Formula, Symmetry, Functional, Atomic volume [A^3/atom]
trigonal Si₅GeC₆, P31m, PBEsol, 10.6